Task: estimate the r2SCAN with HSE06 band edges result for the Sb_Te defect in wurtzite BeTe.
Answer: no. of unpaired e⁻ (charge 0) 1 and no. of unpaired e⁻ (charge -1) 0.00

Task: estimate the r2SCAN with HSE06 band edges result for C on O's site in scheelite-type BaMoO4 (I41/a) (remark: further charges may be stable).
Answer: no. of unpaired e⁻ (charge +4) 0.00, no. of unpaired e⁻ (charge +2) 0.00, no. of unpaired e⁻ (charge +1) 1, no. of unpaired e⁻ (charge 0) 0.00, no. of unpaired e⁻ (charge -1) 1 and no. of unpaired e⁻ (charge -2) 0.00

Q: What does r2SCAN+rVV10 with HSE06 band edges give for the Ag_Cd defect in sphalerite-type CdSe (remark: further charges may be stable)?
A: The no. of unpaired e⁻ (charge 0) is 1 and the no. of unpaired e⁻ (charge -1) is 0.00.

Task: estimate the r2SCAN with HSE06 band edges result for N on O's site in BaAg2O2 (I41/amd).
Answer: no. of unpaired e⁻ (charge +1) 2, no. of unpaired e⁻ (charge 0) 1 and no. of unpaired e⁻ (charge -1) 0.00

Task: estimate the r2SCAN+rVV10 with HSE06 band edges result for the Zr_Sc defect in BaCuScTe₂Se (Cmcm) (remark: further charges may be stable).
Answer: no. of unpaired e⁻ (charge +1) 0.00 and no. of unpaired e⁻ (charge 0) 1

Q: What does r2SCAN with HSE06 band edges give for the N_O defect in wolframite-type GaTaO₄ (P2/c) (4g site at (0.27, 0.39, 0.42))?
A: The no. of unpaired e⁻ (charge +3) is 2, the no. of unpaired e⁻ (charge +2) is 1, the no. of unpaired e⁻ (charge +1) is 0.00, the no. of unpaired e⁻ (charge 0) is 1 and the no. of unpaired e⁻ (charge -1) is 0.00.

Task: estimate the r2SCAN with HSE06 band edges result for the Mg_Al defect in Ag₂GaAlO₄ (P3̄m1) (remark: further charges may be stable).
Answer: no. of unpaired e⁻ (charge 0) 1 and no. of unpaired e⁻ (charge -1) 0.00

Task: estimate the r2SCAN with HSE06 band edges result for the O_F defect in Ba₅V₃O₁₂F apatite (remark: further charges may be stable).
Answer: no. of unpaired e⁻ (charge +1) 0.00, no. of unpaired e⁻ (charge 0) 1 and no. of unpaired e⁻ (charge -1) 0.00

Task: estimate the r2SCAN with HSE06 band edges result for the F_O defect in brannerite-type ZnV₂O₆ (4i position, fractional coordinates 0.35, 0, 0.89).
Answer: no. of unpaired e⁻ (charge +1) 0.00 and no. of unpaired e⁻ (charge 0) 1

Q: What does r2SCAN+rVV10 with HSE06 band edges give for the Oᵢ defect in Bi₆WO₁₂ (R3̄)?
A: The no. of unpaired e⁻ (charge +2) is 0.00, the no. of unpaired e⁻ (charge 0) is 0.00, the no. of unpaired e⁻ (charge -1) is 1 and the no. of unpaired e⁻ (charge -2) is 0.00.

Task: estimate the r2SCAN+rVV10 with HSE06 band edges result for the N_Se defect in KCu₂NbSe₄ (Ama2) (4b (0.25, 0.5, 0.5)).
Answer: no. of unpaired e⁻ (charge +1) 2, no. of unpaired e⁻ (charge 0) 1 and no. of unpaired e⁻ (charge -1) 0.00

Task: estimate the r2SCAN with HSE06 band edges result for the V_Sr defect in Sr₄AlNbO₈ (P2₁/c) (atomic position 4e: 0.36, 0.72, 0.79) (remark: further charges may be stable).
Answer: no. of unpaired e⁻ (charge +2) 0.00, no. of unpaired e⁻ (charge -1) 1 and no. of unpaired e⁻ (charge -2) 0.00